Computed values

compound & system & functional & remark & result \\
\hline
bare Co(0001) & surface Co atom (bonded to 9 Co, and to Si of the adsorbate; 0.1 Å below the adsorbate-free surface's top heavy atom) beside reacted SiCl4 (split into Cl2Si (on Co) and 2 × Cl (on Co)), coverage 1.19 per nm² & PBEsol ΔSCF on r2SCAN+rVV10 geometries & its lab check passed, but had no case like this; other products may be lower; about the mean of a spin-split line & ΔE$_B$(Co 2p3/2) relative to the substrate line 0.00 eV \\
bare CoSi2(111), ending in a Si-Co-Si trilayer & surface Co atom (bonded to 7 Si, and to I of the adsorbate; 0.4 Å below the adsorbate-free surface's top heavy atom) beside intact adsorbed SiH2I2, coverage 0.91 per nm² & r2SCAN ΔSCF on r2SCAN+rVV10 geometries & its lab check passed, but had no case like this; at best metastable, as a reacted form is lower & ΔE$_B$(Co 2p3/2) relative to the substrate line -0.34 eV; initial-state term of ΔE$_B$(Co 2p3/2) relative to the substrate line -0.13 eV; final-state relaxation term in BE(Co 2p3/2) − BE(substrate Co 2p3/2) -0.21 eV \\